gadolinium yttrium oxide Gd3Y5O12 [P1, No. 1] / DFT (r2SCAN) / bulk modulus B 146 GPa
NiB2O4 [C2/c, No. 15] / r²SCAN+U / bulk modulus B 211 GPa
TiHS [P-6m2, No. 187] / DFT (r2SCAN) / bulk modulus B 141 GPa
Th-Ir-Cu compound ThIrCu [Pnma, No. 62] / DFT (r2SCAN) / bulk modulus B 140 GPa
calcium yttrium telluride CaYTe2 [P6_3/mmc, No. 194] / r²SCAN+rVV10 / bulk modulus B 52 GPa
manganese cobalt boride MnCoB4 [Pmn2_1, No. 31] / DFT (r2SCAN) / bulk modulus B 316 GPa
TlAgF4 [P21/c] / DFT (r2SCAN) / bulk modulus B 61 GPa
Mn4W2O9 [Cc] / r²SCAN+U / bulk modulus B 157 GPa